First-principles data

formula  space group  theory  remark  energy of formation [eV per atom]
ZrAg3S4  P-43m  PET-OMat-S (machine-learned potential)  -  -0.54
SnPbSSe  P2/m  r2SCAN  -  -0.52
AuPO2  Pm  RPA@r2SCAN  -  -1.13
Co5NiCu  I4mm  r2SCAN  doubtful: it includes the strain energy of another functional's geometry  0.04
Pt5Au  Cmmm  HSE06  doubtful: it includes the strain energy of another functional's geometry  0.02
CaAuZn  Pnma  r2SCAN  -  -0.66
PdNi6Cu3Sn2  P-3m1  r2SCAN  -  -0.04
ordered Ge0.5Sn2.5C  Pm  HSE06  doubtful: it includes the strain energy of another functional's geometry  0.64
Cd3Be2STe4  Cm  PBEsol+D3(BJ)  doubtful: it includes the strain energy of another functional's geometry  -0.33
Na2K2ZnBi2  R-3m  HSE06  -  -0.37
BaSrScFeO6  F-43m  PBEsol  not the ground state  -2.60
Nb4W5  P-3m1  HSE06  -  -0.06
Y3GeC  Pm-3m  r2SCAN  -  -0.71
Cs2CaClI3  Immm  PBEsol  -  -1.90
V3S2Se4  P3m1  r2SCAN+D3(BJ)  -  -0.90
Ta2P  Pnma  r2SCAN  -  -0.71